First-principles data

When Ga3AlAs4 in P3m1, No. 156 is calculated with DFT (PBEsol), the volume per atom is 22.8 A^3/atom.
When Sn3SiGe4 in R3, No. 146 ((0001) biaxial strain, ε_∥ = +2%, ε_⊥ = 0) is calculated with DFT (PBEsol), the density of states within about 0.2 eV of the Fermi energy is 0.354 states/eV per atom, the elastic strain energy is 4.447 meV atom⁻¹ and the mean in-plane normal stress in the tension-positive convention is 1.328 GPa.
When GeS in Cmcm, No. 63 is calculated with DFT (r2SCAN) (remark: doubtful: it includes the strain energy of another functional's geometry), the ΔH_f is -0.20 eV/atom. When GeS (Pnma) is measured, the formation enthalpy is -0.358 eV/atom (298 K).
When GeSiC2 in R3m, No. 160 ((11-20)-plane biaxial strain: -0.5%) is calculated with DFT (PBEsol), the unit cell dimension a is 3.145 Å, the lattice parameter c is 15.38 Å, the crystal density is 4.701 g/cm³, the average nearest-neighbor distance is 1.897 Å, the shortest Ge–neighbor distance in the first coordination shell is 1.940 Å and the longest Ge bond length in the first coordination shell is 1.980 Å.
We ran DFT (PBEsol) on Sn3Ge3N8 in P-6, No. 174 ((0001) biaxial strain, ε_∥ = -3%, ε_⊥ = 0) and found that its average nearest-neighbor distance is 1.879 Å, its shortest N–neighbor distance in the first coordination shell is 1.815 Å and its longest N bond length in the first coordination shell is 2.118 Å.
When V3FeSi4 in R3, No. 146 is calculated with DFT (PBEsol), the density of states within about 0.2 eV of the Fermi energy is 0.673 states/eV per atom.
When Ge3Si in R3m, No. 160 is calculated with DFT (r2SCAN), the unit cell dimension a is 3.965 Å, the lattice parameter c is 19.42 Å, the crystal density is 4.634 g/cm³ and the average nearest-neighbor distance is 2.413 Å.
When fluorite-type CoSi2 in Fm-3m, No. 225 ((001)-plane biaxial strain: -1%) is calculated with DFT (PBEsol), the crystal density is 5.136 g/cm³, the average nearest-neighbor distance is 2.295 Å, the shortest Si–neighbor distance in the first coordination shell is 2.295 Å, the longest Si bond length in the first coordination shell is 2.295 Å and the (001) out-of-plane strain is 1.267 %. Experiment gives unstrained CoSi2 (cubic, Fm-3m) a density of 4.95 g/cm³.
We ran DFT (r2SCAN) on Al2Pb in Fm-3m, No. 225 and found that its ΔH_f is 0.53 eV/atom.
When Sn2SO5 in C2/m, No. 12 (fixed Pb2SO5 cell) is calculated with SCAN, the effective mass of electrons is 0.60 m₀.
When B2 CoAl in Pm-3m is calculated with SevenNet-l3i5 (machine-learned potential), the volume per atom is 11.6 A^3/atom.
When Cu3SSe2 in P3m1 is calculated with SevenNet-l3i5 (machine-learned potential) (remark: without LO-TO splitting), the maximum zone-center phonon frequency (no LO-TO splitting) is 322 cm^-1.